DFT results

Crystal & Case & Theory & Remark & Interatomic distance of the Cl-Ir bond (adsorbate to substrate) [Å] & Vertical distance above the highest heavy atom of the adsorbate-free surface [Å] \\
\hline
clean Ir(111) & Cl atom (bonded to 3 Ir of the surface) of reacted HCl (split into Cl (on Ir) and H (on Ir)), adsorbate coverage of 0.98 per nm² & r2SCAN+rVV10 & other products may be lower & 2.48 & 1.9 \\